At the r²SCAN level, As2 Ba1 Co1 Zn1 [#74] shows a density of 6.17 g/cm³, an energy above competing phases of 78 meV/atom, a cohesive energy of 3.45 eV/atom and a states at Fermi level of 0.09 per eV per atom. According to r²SCAN, In1 N5 Ti4 [#166] has an energy of formation of -1.55 eV per atom. According to r2SCAN+rVV10, Ca1 F6 Si1 [#225] has a net moment of 0.00 μB per atom. According to r²SCAN, Mo1 O5 Zn3 [#143] has a net moment of 0.00 μB per atom. According to r2SCAN+rVV10, Bi2CrSbS6 [P21/c] has a net moment of 0.00 μB per atom. According to r2SCAN+rVV10, InZr3N5 [P-1] has an energy of formation of -1.43 eV per atom. According to r2SCAN+U, ScTiOsO6 [P312] has a net moment of 0.00 μB per atom. At the r²SCAN level, Cr4 Mg1 Ni1 S8 [#119] shows an energy of formation of -1.05 eV per atom. According to r²SCAN, Al2 B2 Fe3 [#65] has a density of 5.77 g/cm³, an energy above competing phases of 29 meV/atom, a cohesive energy of 5.06 eV/atom and a states at Fermi level of 0.34 per eV per atom. At the r²SCAN level, B4 Be4 Zr3 [#139] shows a bulk modulus of 173 GPa. At the r²SCAN level, N3 Sn1 Sr2 Y1 [#11] shows a computed least direct gap of 0.83 eV. At the r2SCAN+rVV10 level, C2 Hf1 O6 [#122] shows a net moment of 0.00 μB per atom.